Calculated properties

Within r2SCAN+U shifted to the HSE06 gap, Ca2FeReO6 [P21/c] is found to have a nb(589 nm) of 0.92, an index of refraction at 589 nm along a principal axis tilted 7° from a of 0.94 and an index of refraction at 589 nm almost perpendicular to the ab-plane of 1.34. Cs2La2HfSe6 [C2/m] was studied in r2SCAN+rVV10 shifted to the HSE06 gap, where its n(589 nm, E ⊥ ab) equals 2.32, its a-axis refractive index at 589 nm equals 2.55 and its nb(589 nm) equals 2.56. AlCrW2O8 [P2/c] was studied in r2SCAN+U shifted to the HSE06 gap, where its index of refraction at 589 nm along a principal axis tilted 47° from a equals 2.38, its 589 nm refractive index along an indicatrix axis inclined at 38° to b equals 2.46 and its principal refractive index at 589 nm (axis inclined 16° to c) equals 2.69. Within r2SCAN+rVV10 shifted to the HSE06 gap, BaPbTeSe [P4/mmm] is found to have a n⊥c (λ = 589 nm) of 5.87 and a refractive index nc at 589 nm of 4.14. Within r2SCAN shifted to the HSE06 gap, NaNbF5 [C2/c] is found to have a nb(589 nm) of 1.49, a n(589 nm) for E ⊥ bc of 1.51 and a refractive index nc at 589 nm of 2.28. Within r2SCAN shifted to the HSE06 gap, ordered K0.8Na0.2H [R-3m] is found to have a n⊥c (λ = 589 nm) of 1.65 and a refractive index nc at 589 nm of 1.64. Within r2SCAN shifted to the HSE06 gap, CaZnHf2N4 [Cmcm] is found to have an a-axis refractive index at 589 nm of 3.17, a nb(589 nm) of 3.02 and a refractive index nc at 589 nm of 2.78. Within r2SCAN shifted to the HSE06 gap, CaFeZn2H8 [P-3] is found to have a n⊥c (λ = 589 nm) of 2.30 and a refractive index nc at 589 nm of 2.29. Within r2SCAN+U shifted to the HSE06 gap, Li2MnP4O12 [Pnma] is found to have an a-axis refractive index at 589 nm of 1.62, a nb(589 nm) of 1.59 and a refractive index nc at 589 nm of 1.61. Experimentally, NaH2AsO4(H2O) (phase not stated) has a refractive index of 1.538. Within r2SCAN+rVV10 shifted to the HSE06 gap, NaH2AsO4·H2O [P21/m] is found to have a nb(589 nm) of 1.56, an index of refraction at 589 nm along a principal axis tilted 9° from a of 1.57 and an index of refraction at 589 nm almost perpendicular to the ab-plane of 1.60. Na4ZnTeO6 [C2] was studied in r2SCAN shifted to the HSE06 gap, where its n(589 nm, E ⊥ ab) equals 1.74, its nb(589 nm) equals 1.78 and its a-axis refractive index at 589 nm equals 1.78. CsPbScI6 [P312] was studied in r2SCAN shifted to the HSE06 gap + SOC, where its n⊥c (λ = 589 nm) equals 2.25 and its refractive index nc at 589 nm equals 2.09. Within r2SCAN+rVV10 shifted to the HSE06 gap, MgPaBr6 [C2/m] is found to have a nb(589 nm) of 1.83, a principal refractive index at 589 nm (axis inclined 49° to c) of 1.88 and an index of refraction at 589 nm along a principal axis tilted 31° from a of 1.89. Fr2Al2As2O7 [Imm2] was studied in r2SCAN shifted to the HSE06 gap, where its a-axis refractive index at 589 nm equals 1.76, its nb(589 nm) equals 1.72 and its refractive index nc at 589 nm equals 1.76. YCuOS [P2_1] was studied in r2SCAN shifted to the HSE06 gap, where its nb(589 nm) equals 2.19, its a-axis refractive index at 589 nm equals 2.20 and its refractive index nc at 589 nm equals 2.26. Within r2SCAN+U shifted to the HSE06 gap, Na2Mn(CO3)(PO4) [P2_1/m] is found to have an index of refraction at 589 nm along a principal axis tilted 13° from a of 1.63, a nb(589 nm) of 1.83 and a principal refractive index at 589 nm (axis inclined 14° to c) of 1.93. RbPu4O12 [C2/m] was studied in r2SCAN shifted to the HSE06 gap, where its index of refraction at 589 nm almost perpendicular to the ab-plane equals 1.96, its nb(589 nm) equals 1.94 and its index of refraction at 589 nm along a principal axis tilted 3° from a equals 2.87. Within r2SCAN shifted to the HSE06 gap + SOC, SrPaO2N [I4/mcm] is found to have a n⊥c (λ = 589 nm) of 2.09 and a refractive index nc at 589 nm of 2.42. Cs3F5 [Fdd2] was studied in r2SCAN shifted to the HSE06 gap, where its a-axis refractive index at 589 nm equals 1.96, its nb(589 nm) equals 2.03 and its refractive index nc at 589 nm equals 1.55. Within r2SCAN shifted to the HSE06 gap, Rb5InPb8 [R-3m] is found to have a n⊥c (λ = 589 nm) of 2.11 and a refractive index nc at 589 nm of 3.86. Ca4BiAsBr2 [P2/m] was studied in r2SCAN+rVV10 shifted to the HSE06 gap, where its nb(589 nm) equals 2.75, its n(589 nm) for E ⊥ bc equals 2.84 and its refractive index nc at 589 nm equals 3.12. Within r2SCAN shifted to the HSE06 gap, NaPbRhF6 [P4_2nm] is found to have a n⊥c (λ = 589 nm) of 1.67 and a refractive index nc at 589 nm of 1.69. Within r2SCAN+rVV10 shifted to the HSE06 gap, FrHgCmSe3 [Cmcm] is found to have an a-axis refractive index at 589 nm of 2.74, a nb(589 nm) of 2.55 and a refractive index nc at 589 nm of 2.83. Within r2SCAN+rVV10 shifted to the HSE06 gap, C26H16F8P2 [P-1] is found to have an index of refraction at 589 nm along a principal axis tilted 40° from a of 1.72, a principal refractive index at 589 nm (axis inclined 43° to c) of 1.81 and a 589 nm refractive index along an indicatrix axis inclined at 48° to b of 1.99. As measured, SrCrO4 (P21/c) has a refractive index of 2.01. scheelite-type SrCrO4 was studied in r2SCAN shifted to the HSE06 gap, where its n⊥c (λ = 589 nm) equals 2.18 and its refractive index nc at 589 nm equals 2.13. Within r2SCAN shifted to the HSE06 gap, K2MoO2(P2O7) [C2/c] is found to have a principal refractive index at 589 nm (axis inclined 27° to c) of 1.73, a nb(589 nm) of 1.74 and an index of refraction at 589 nm along a principal axis tilted 18° from a of 1.75. Within r2SCAN+U+rVV10 shifted to the HSE06 gap, K3Mn2SnBr9 [P-3m1] is found to have a n⊥c (λ = 589 nm) of 2.03 and a refractive index nc at 589 nm of 2.06. CsHgNpTe3 [Cmcm] was studied in r2SCAN+rVV10 shifted to the HSE06 gap, where its a-axis refractive index at 589 nm equals 3.67, its nb(589 nm) equals 2.74 and its refractive index nc at 589 nm equals 3.17. Tl3SmBi2Se6 [C2/m] was studied in r2SCAN+rVV10 shifted to the HSE06 gap, where its refractive index at 589 nm for light polarized almost perpendicular to the bc plane equals 4.51, its nb(589 nm) equals 4.52 and its principal refractive index at 589 nm (axis inclined 9° to c) equals 4.73. K3GaSe3 [C2/m] was studied in r2SCAN+rVV10 shifted to the HSE06 gap, where its principal refractive index at 589 nm (axis inclined 37° to c) equals 2.03, its nb(589 nm) equals 2.11 and its index of refraction at 589 nm along a principal axis tilted 49° from a equals 2.13. SmHoCl3 [C2/m] was studied in r2SCAN+rVV10 shifted to the HSE06 gap, where its index of refraction at 589 nm along a principal axis tilted 11° from a equals 1.87, its principal refractive index at 589 nm (axis inclined 38° to c) equals 2.78 and its nb(589 nm) equals 3.82. RbK2Pb2F7 [C2/m] was studied in r2SCAN shifted to the HSE06 gap + SOC, where its index of refraction at 589 nm along a principal axis tilted 4° from a equals 1.62, its nb(589 nm) equals 1.62 and its index of refraction at 589 nm almost perpendicular to the ab-plane equals 1.63.